Simulation summary

- LaThN2I (space group P21/m): r²SCAN+rVV10 nearest neighbours (Th–N) 2.24 Å, nearest neighbours (La–N) 2.39 Å, nearest neighbours (La–I) 3.53 Å
- Mn2Sb3Te (space group Pm): DFT (r2SCAN) largest spin moment within a sphere 3.82 μB
- Ba3Pt2ZrO9 (space group P6_3/mmc): DFT (r2SCAN) mean Bader basin volume (Ba) 22.5 Å³, mean Bader basin volume (Pt) 12.1 Å³, mean Bader basin volume (Zr) 9.7 Å³, mean Bader basin volume (O) 12.6 Å³
- Mg2GeBi (space group R3m): r²SCAN+rVV10 volume 24.3 Å³ per atom
- Zr6AgSb2 (space group P-62m): DFT (r2SCAN) interband ε2 (0.5 eV) 31, interband ε2 (0.75 eV) 29, interband ε2 (1 eV) 32, interband ε2 (1.25 eV) 34, interband ε2 (1.5 eV) 28, interband ε2 (2 eV) 21
- InZr4Te8 (space group R-3m): r²SCAN+rVV10 volume 32.6 Å³ per atom
- Sr3Al4 (space group Immm): DFT (r2SCAN) formation energy -0.24 eV per atom
- Rb3Na2GaF9 (space group P-3m1): DFT (r2SCAN) plasma frequency 0.63 eV, rms Fermi velocity 0.89 ×10⁵ m/s, resistivity times mean free path 134 ×10⁻¹⁶ Ω m², lowest plasma frequency 0.02 eV, highest plasma frequency 0.77 eV, resistivity times mean free path along best axis 89.5 ×10⁻¹⁶ Ω m²
- Y3RhPtIn3Ge (space group P-6): DFT (r2SCAN) plasma frequency 3.15 eV, rms Fermi velocity 4.36 ×10⁵ m/s, resistivity times mean free path 22.7 ×10⁻¹⁶ Ω m², lowest plasma frequency 2.43 eV, highest plasma frequency 4.23 eV, resistivity times mean free path along best axis 12.1 ×10⁻¹⁶ Ω m²
- YCd2NpO6 (space group R3): r²SCAN+U sizes of spin moments (with spin-orbit coupling, Np) 1.75 μB, net spin moment (with spin-orbit coupling) 1.91 μB per formula unit
- RbPbRhF6 (space group Imma): r²SCAN shifted to the HSE06 gap refractive index at long wavelengths 1.67, electronic permittivity 2.77, refractive index at 589 nm 1.70, birefringence at long wavelengths 0.030, birefringence at 589 nm 0.057, Abbe number 24
- CaIrPtSi2 (space group I-4m2): DFT (r2SCAN) mean Bader basin volume (Ca) 12.5 Å³, mean Bader basin volume (Ir) 22.3 Å³, mean Bader basin volume (Pt) 22.0 Å³, mean Bader basin volume (Si) 13.5 Å³
- InMoO4 (space group Cmmm): r²SCAN+U mean spins with what they induce (Mo) 1 μB
- CoNi2Pt3 (space group Cmmm): DFT (r2SCAN) electrons per atom (filled shells, Co 3d) 7.6, band centre from the Fermi level (filled shells, Co 3d) -2.77 eV, electrons per atom (filled shells, Ni 3d) 8.7, band centre from the Fermi level (filled shells, Ni 3d) -2.10 eV, electrons per atom (filled shells, Pt 5d) 9.0, band centre from the Fermi level (filled shells, Pt 5d) -3.76 eV
- Sc2PO (space group R-3m): DFT (r2SCAN) absorption of a small sphere in water (400 to 700 nm) 20 μm²/μm³, absorption of a small sphere in water (700 to 1350 nm) 16 μm²/μm³
- MnH2Se2 (space group C2/m): hybrid DFT (HSE06) calculated band gap 0.00 eV
- YCuO3 (space group P63cm): DFT (r2SCAN) absorption of a small sphere in water (400 to 700 nm) 24 μm²/μm³, absorption of a small sphere in water (700 to 1350 nm) 6.9 μm²/μm³
- Ti2GaSb3 (space group P-4m2): DFT (r2SCAN) reflectance (450 nm) 55 %, reflectance (550 nm) 51 %, reflectance (633 nm) 52 %, reflectance (650 nm) 52 %
- Rb2MgH3F (space group Immm): r²SCAN shifted to the HSE06 gap refractive index at long wavelengths 1.63, electronic permittivity 2.67, refractive index at 589 nm 1.67, birefringence at long wavelengths 0.052, birefringence at 589 nm 0.062, Abbe number 28
- PuP5 (space group P2_1/m): DFT (r2SCAN) formation energy -0.56 eV per atom
- Na2RaAs4 (space group C2/c): r²SCAN+rVV10 mean Bader basin volume (Na) 10.0 Å³, mean Bader basin volume (Ra) 33.8 Å³, mean Bader basin volume (As) 33.7 Å³
- VAgAl (space group P4/nmm): DFT (r2SCAN) resistivity times mean free path along worst axis 85.3 ×10⁻¹⁶ Ω m²
- C24H14 (space group P2_1/c): r²SCAN+rVV10 distance to the next valence band 0.00 eV
- dinickel boride (space group Fddd): DFT (r2SCAN) interband ε2 (3 eV) 11, interband ε2 (5 eV) 7.7
- Hf3Rh2PdAl3 (space group P-62m): DFT (r2SCAN) shear modulus 51.2 GPa, Young's modulus 139 GPa, Poisson ratio 0.36, density 10.1 g/cm³, hydrostatic bulk modulus 161 GPa, universal anisotropy index 4.9
- Ti2WPd (space group P4/mmm): DFT (r2SCAN) elastic constant (C11) 270 GPa, elastic constant (C12) 166 GPa, elastic constant (C13) 124 GPa, elastic constant (C33) 278 GPa, elastic constant (C44) 60.6 GPa, elastic constant (C66) 65.0 GPa
- K2Au2UTe4 (space group C2/m): r²SCAN+rVV10 shifted to the HSE06 gap refractive index at 589 nm (along b) 3.05, refractive index at 589 nm (at 10° from a) 3.11, refractive index at 589 nm (at 10° from c) 3.20
- Pr2Rh3Ge5 (space group Ibam): DFT (r2SCAN) volume 18.5 Å³ per atom
- LiSrCeCl6 (space group P-31c): hybrid DFT (HSE06) calculated band gap 4.83 eV
- Ag5NpCl12 (space group P-1): r²SCAN+rVV10 volume 24.6 Å³ per atom
- Na2LiP (space group P6_3/mmc): hybrid DFT (HSE06) calculated band gap 1.54 eV
- Ti8C4Bi (space group C2/m): DFT (r2SCAN) volume 13.9 Å³ per atom